Computed values

Calculations on AcScF6 (space group R-3) with r2SCAN yield a distance to the convex hull of 115 meV/atom, a crystal binding energy relative to isolated atoms of 5.90 eV per atom, a density of 3.90 g/cc and a formation energy per atom including spin-orbit coupling of -4.299 eV per atom.
With r2SCAN, we obtain for a (10-11)-oriented surface of Tl6TeO6 (space group R-3) (outermost layer Tl, subsurface TlO) a surface formation energy of 0.20 J/m2.
Calculations on Nb-site Fe in NbCu2KSe4 (space group Ama2) with r2SCAN+rVV10 with HSE06 band edges yield a FWHM at 300 K of the luminescence from electron capture by a centre of charge 0 of 0.26 eV.
With r2SCAN, we obtain for the (001) surface of PdSn3 (space group Cmce) (ending in 2 Pd over 3 Sn) a work function φ of 4.33 eV.